Simulation summary

| compound | space group | system | method | remark | result |
|---|---|---|---|---|---|
| calcium boride | Pm-3m, No. 221 | -1.5% uniaxial deformation along [001] | PBE | - | energy relative to the unstrained cell 3.266 meV/atom; uniaxial stress, positive in tension -6.680 GPa |
| ordered MnSi0.5Ge0.5 | P2_1, No. 4 | [100]–[010] shear strain: +2.25% | MACE-MPA-0 (machine-learned potential) | - | energy relative to the unstrained cell 1.888 meV/atom; shear stress 2.139 GPa |
| Bi2SSeTe | R3m | +1% biaxial strain in the (0001) plane | SevenNet-l3i5+D3(BJ) (machine-learned potential) | - | energy relative to the unstrained cell 1.066 meV/atom; mean in-plane stress, positive in tension 0.591 GPa |
| SnSi2 | I-4m2, No. 119 | biaxial ε∥ = +1.6%, (110) plane | PET-MAD-S 1.6 (machine-learned potential) | - | energy relative to the unstrained cell 4.005 meV/atom; mean in-plane stress, positive in tension 1.606 GPa |
| h-boron nitride | P6_3/mmc, No. 194 | -2.4% uniaxial deformation along [1-100] | rev-vdW-DF2 | - | energy relative to the unstrained cell 14.01 meV/atom; uniaxial stress, positive in tension -20.84 GPa |
| CuPt-ordered InP0.5As0.5 | - | biaxial ε∥ = -2%, (0001) plane | PBE | - | energy relative to the unstrained cell 8.358 meV/atom; mean in-plane stress, positive in tension -2.451 GPa |
| InTe | P63/mmc | -1.2% biaxial strain in the (0001) plane | PET-MAD-S 1.6+D3(BJ) (machine-learned potential) | - | energy relative to the unstrained cell 2.240 meV/atom; mean in-plane stress, positive in tension -0.863 GPa |
| Cu3Ni | Cmmm, No. 65 | biaxial ε∥ = -1.2%, (100) plane | PET-OMat-S (machine-learned potential) | - | energy relative to the unstrained cell 2.783 meV/atom; mean in-plane stress, positive in tension -3.260 GPa |
| Zr3LaSi4 | Pm, No. 6 | biaxial ε∥ = -0.75%, (001) plane | PET-MAD-S 1.6 (machine-learned potential) | - | energy relative to the unstrained cell 1.316 meV/atom; mean in-plane stress, positive in tension -1.493 GPa |
| ordered Sn0.5Ge0.5Sb2Te4 | C2/m, No. 12 | biaxial ε∥ = -1.6%, (100) plane | MACE-MPA-0 (machine-learned potential) | - | energy relative to the unstrained cell 2.049 meV/atom; mean in-plane stress, positive in tension -0.657 GPa |
| GeSiN2O | Cm, No. 8 | (100) biaxial strain, ε∥ = -2.4%, ε⊥ = 0 | PBE | - | energy relative to the unstrained cell 14.29 meV/atom; mean in-plane stress, positive in tension -6.939 GPa |
| CdZnTe2 | P3m1 | +1% biaxial strain in the (0001) plane | bond-order (force field) | - | energy relative to the unstrained cell 1.757 meV/atom; mean in-plane stress, positive in tension 0.878 GPa |
| ZrMo2N3 | P6322 | +2.4% biaxial strain in the (11-20) plane, other dimensions held | LDA | doubtful | energy relative to the unstrained cell 28.46 meV/atom |
| ordered Ge0.5Si0.5O2 | C2, No. 5 | (001) biaxial strain, ε∥ = -3%, ε⊥ = 0 | PET-MAD-S 1.6 (machine-learned potential) | - | energy relative to the unstrained cell 6.539 meV/atom; mean in-plane stress, positive in tension -2.380 GPa |
| Cu6GaBi | P-6m2 | +1% biaxial strain in the (0001) plane | PET-OMat-S (machine-learned potential) | - | energy relative to the unstrained cell 0.827 meV/atom; mean in-plane stress, positive in tension 0.932 GPa |
| GeSi2O6 | C222, No. 21 | biaxial ε∥ = -2.25%, (001) plane | PBEsol | - | energy relative to the unstrained cell 5.591 meV/atom; mean in-plane stress, positive in tension -2.580 GPa |